First-principles data

LDA predicts that the point defect Pt_Ir in IrRu5 [R32] (1 in 4) has a D(E) averaged from about 0.4 eV below to about 0.4 eV above E_F of 0.852 states/eV per atom. PBEsol predicts that the point defect Mn_Cu in Cu3Co3NbTa [P-6m2] (16.7% Mn) has a D(E) averaged from about 0.4 eV below to about 0.4 eV above E_F of 0.692 states/eV per atom. PBEsol predicts that the point defect Va_Pd^{×} in Heusler Pd2LiGe [Fm-3m] (32-atom cell) has a D(E) averaged from about 0.4 eV below to about 0.4 eV above E_F of 0.403 states/eV per atom. PBE predicts that ordered Ta0.4Nb0.6N [P-6m2] has a D(E) averaged from about 0.4 eV below to about 0.4 eV above E_F of 0.100 states/eV per atom. PBE gives Al2Ir [P4/mmm] a D(E) averaged from about 0.4 eV below to about 0.4 eV above E_F of 0.327 states/eV per atom. LDA predicts that a neutral Te vacancy (next to 3 Nb) in NbWTe4 [P-6m2] (24-atom cell) has a D(E) averaged from about 0.4 eV below to about 0.4 eV above E_F of 0.270 states/eV per atom. PBEsol predicts that a freestanding sheet of Ta2Hf6TeSSe14 has a D(E) averaged from about 0.4 eV below to about 0.4 eV above E_F of 0.305 states/eV per atom. PBE gives the point defect Va_Cu^{×} in Cu2Mg Laves phase (24-atom cell) a D(E) averaged from about 0.4 eV below to about 0.4 eV above E_F of 0.363 states/eV per atom. r²SCAN gives TiHfSi2Ge2 [P2] a D(E) averaged from about 0.4 eV below to about 0.4 eV above E_F of 0.320 states/eV per atom. PBE+D3(BJ) predicts that the point defect Va_Pt^{×} in PtTiSe4 [P-3m1] (24-atom cell) has a D(E) averaged from about 0.4 eV below to about 0.4 eV above E_F of 0.441 states/eV per atom. PBEsol gives the point defect Li_Fe^{×} in lithium nitridoferrate(III) (Li3FeN2) [C2/c] (24-atom cell) a D(E) averaged from about 0.4 eV below to about 0.4 eV above E_F of 0.338 states/eV per atom, a near-E_F spin polarization of 11.74 %, a total spin moment per cell of 5.676 μ_B and a maximum site-projected spin moment of 1.675 μ_B. r²SCAN predicts that In substituting for Ge (5-fold site) in LaIrGe3 [I4mm] (1 in 15) has a D(E) averaged from about 0.4 eV below to about 0.4 eV above E_F of 0.307 states/eV per atom. PBE gives α-pentatantalum trisilicide [I4/mcm] a D(E) averaged from about 0.4 eV below to about 0.4 eV above E_F of 0.358 states/eV per atom. LDA predicts that the point defect Ag_Pt (next to 2 Co, 2 Pt and 6 Si) in NiPt2CoSi4 [Pm] (under +0.5% of biaxial strain in the (001) plane (on the ordered crystal's own axes), 25% Ag) has a D(E) averaged from about 0.4 eV below to about 0.4 eV above E_F of 0.304 states/eV per atom. PBE+D3(BJ) gives HgCa [Cmmm] (under +1% of biaxial strain in the (110) plane) a D(E) averaged from about 0.4 eV below to about 0.4 eV above E_F of 0.596 states/eV per atom. AM05 predicts that WMoGe2Si2 [P4mm] has a D(E) averaged from about 0.4 eV below to about 0.4 eV above E_F of 0.202 states/eV per atom. PBEsol gives Li substituting for Cu (5-fold site) in Ba2SmCu3O7 [Pmmm] (16.7% Li) a D(E) averaged from about 0.4 eV below to about 0.4 eV above E_F of 0.640 states/eV per atom, a near-E_F spin polarization of 54.65 %, a total spin moment per cell of 9.292 μ_B and a maximum site-projected spin moment of 4.854 μ_B. r2SCAN+D3(BJ)-ATM gives the point defect Va_W^{×} (next to 2 Mo, 2 Ta and 4 W) in Mo2W5Ta [Pm] (32-atom cell) a D(E) averaged from about 0.4 eV below to about 0.4 eV above E_F of 0.502 states/eV per atom. PBEsol predicts that the point defect C_i^{×} in η-Mn3W3C (28-atom cell) has a D(E) averaged from about 0.4 eV below to about 0.4 eV above E_F of 0.871 states/eV per atom, a total spin moment per cell of 0.000 μ_B and a maximum site-projected spin moment of 0.002 μ_B. PBE+D3(BJ) predicts that the point defect Va_S^{×} (site 2 of 4) in W2NbTaS8 [Imm2] (24-atom cell) has a D(E) averaged from about 0.4 eV below to about 0.4 eV above E_F of 0.250 states/eV per atom. r²SCAN gives the (100) surface plane of PdPtGe2 [Pmn21] (3.7 Å film) a D(E) averaged from about 0.4 eV below to about 0.4 eV above E_F of 0.356 states/eV per atom. PBEsol gives the point defect B_O (4-fold site) in Nb4KO5F [P4/mmm] (1 in 15) a D(E) averaged from about 0.4 eV below to about 0.4 eV above E_F of 0.335 states/eV per atom. rSCAN predicts that MoTiS3Se [P3m1] (remark: doubtful) has a D(E) averaged from about 0.4 eV below to about 0.4 eV above E_F of 0.234 states/eV per atom. PBE predicts that MoTiN2 [P-6m2] (under +0.8% of biaxial strain in the (0001) plane) has a D(E) averaged from about 0.4 eV below to about 0.4 eV above E_F of 0.354 states/eV per atom. PW91 gives the point defect Va_N^{×} (site 1 of 2) in Hf5CN4 [R-3m] (30-atom cell) a D(E) averaged from about 0.4 eV below to about 0.4 eV above E_F of 0.263 states/eV per atom. PBE+D3 gives the point defect Sn_i^{×} in romarchite (tin(II) oxide) (32-atom cell) a D(E) averaged from about 0.4 eV below to about 0.4 eV above E_F of 0.163 states/eV per atom. r²SCAN predicts that NiPt2Co [Cmmm] has a D(E) averaged from about 0.4 eV below to about 0.4 eV above E_F of 0.843 states/eV per atom, a near-E_F spin polarization of -59.52 % and a maximum site-projected spin moment of 2.179 μ_B. PBE predicts that a neutral Mo-on-Cu antisite in WMoCuAl5 [P4/mmm] (32-atom cell) has a D(E) averaged from about 0.4 eV below to about 0.4 eV above E_F of 0.356 states/eV per atom. PBE predicts that AlGaIn2Se6 [R3] (remark: doubtful) has a D(E) averaged from about 0.4 eV below to about 0.4 eV above E_F of 0.030 states/eV per atom. AM05 predicts that the point defect Hf_W^{×} in ordered Hf0.5Ti0.5W2 [F-43m] (24-atom cell) has a D(E) averaged from about 0.4 eV below to about 0.4 eV above E_F of 0.557 states/eV per atom. PBEsol gives Ga substituting for Sn (site 3 of 4) in Au3Cu5Sn8 [P2/m] (6.25% Ga) a D(E) averaged from about 0.4 eV below to about 0.4 eV above E_F of 0.340 states/eV per atom. AM05 predicts that C11b AlCr2 [I4/mmm] has a D(E) averaged from about 0.4 eV below to about 0.4 eV above E_F of 0.767 states/eV per atom.